Computed values

Q: What does DFT (PBEsol) give for Cs<sub>2</sub>HgSe<sub>2</sub> (C2/m) ((001) in-plane biaxial strain of +2.4%, no out-of-plane cell relaxation)?
A: The directionally averaged hole effective mass (harmonic mean) is 1.075 m_e, the strain energy E<sub>s</sub> is 3.940 meV per atom and the average in-plane stress (tensile positive) is 0.674 GPa.

Task: estimate the DFT (LDA) result for Hf5Mn4Fe (P4/mmm) (remark: doubtful).
Answer: bulk modulus K 194 GPa

Q: What does DFT (LDA) give for MnIr2Ga (Fm-3m)?
A: The density of states N(E) averaged over approximately E<sub>F</sub> ± 0.2 eV is 0.646 states/eV per atom, the ⟨v<sub>F</sub>⟩ is 2.540 10⁵ m/s, the electron spin polarization in an energy window around E<sub>F</sub> is 95.30 % and the maximum local spin moment is 3.219 μB.

Task: estimate the SevenNet-l3i5 (machine-learned potential) result for Ba<sub>2</sub>HgBi<sub>2</sub> (Ibam) (remark: without LO-TO splitting).
Answer: highest-frequency Γ mode without LO–TO splitting 92 cm^-1